With MS1, we obtain for neutral interstitial hydrogen (H_i) in AgTl2AsSe4 in P1 (pure-element reservoirs, 32-atom supercell) (remark: doubtful: it includes the strain energy of another functional's geometry) an E_f of 1.32 eV.